{"formula": "CuRbO", "sg": "#139", "case": "Mn replacing Cu (Mn(Cu)), 1 in 12", "xc": "DFT-PBEsol", "remark": "doubtful", "highest spin moment of any atom [μ_B]": 3.687}
{"formula": "Mo2Ti2CN", "sg": "#119", "case": "(100) surface, 4.2 Å film", "xc": "vdW-DF-C09", "remark": "doubtful: it includes the strain energy of another functional's geometry", "surface energy [J m-2]": 2.40}
{"formula": "NiPdSi", "sg": "#156", "case": "(11-20) surface, 7.9 Å film", "xc": "DFT (LDA)", "remark": "doubtful: it includes the strain energy of another functional's geometry", "surface energy [J m-2]": 1.92}
{"formula": "PdPt3Si4", "sg": "#6", "case": "Ge replacing Si (Ge(Si)) (site 3 of 4), 1 in 16", "xc": "DFT (r2SCAN)", "remark": "doubtful: it includes the strain energy of another functional's geometry", "energy of substitution [eV]": 0.43}